First-principles data

[r2SCAN] MnAl (space group Pm-3m), Be substituting for Al, 1 in 16: cell parameter a = 3.021 Å, average distance from the dopant site to its 8 nearest neighbors = 2.562 Å, per-atom volume change ΔV/V0 = -1.024 %